Computed values

DFT (PBEsol) predicts that MoIr2Co in Ama2 (+2% uniaxial strain along [100]) has a density of states within about 0.2 eV of the Fermi level of 0.766 states/eV per atom, a spin polarisation near the Fermi level of 3.39 %, a largest spin moment on one atom of 0.392 μB, an energy relative to the unstrained cell of 8.256 meV/atom and a uniaxial stress, positive in tension of 9.736 GPa.